Calculated properties

G0W0@ωB97X-D3(BJ)//ωB97X-D3(BJ) gives gaseous TeCl(OEt) (name: chloro(ethoxo)tellurium) (remark: not checked against measurements) a vertical ionization energy from occupied level 8 (counted from the HOMO, degenerate levels as one) of 16.0 eV, a vertical ionization energy from occupied level 9 (counted from the HOMO, degenerate levels as one) of 16.5 eV, a vertical ionization energy from occupied level 10 (counted from the HOMO, degenerate levels as one) of 19.8 eV, a vertical ionization energy from occupied level 11 (counted from the HOMO, degenerate levels as one) of 20.7 eV, a vertical ionization energy from occupied level 12 (counted from the HOMO, degenerate levels as one) of 24.4 eV and a vertical ionization energy from occupied level 13 (counted from the HOMO, degenerate levels as one) of 25.2 eV.